1. Sr$_{2}$Zn$_{4}$GaAl$_{3}$ in P$\bar{4}$m2: DFT (r2SCAN) abs(C$_{Q}$) for Ga 14.9 MHz, highest zero-field quadrupole resonance frequency of the Ga nuclei 7.45 MHz
2. CaVBr$_{4}$ in C2/m: r2SCAN+U+rVV10 abs(C$_{Q}$) for V 1.02 MHz, highest zero-field quadrupole resonance frequency of the V nuclei 0.207 MHz